Computed values

HSE06+D3 gives Ge2Sb2Te4S in P-3m1 a formation energy per atom of -0.11 eV per atom.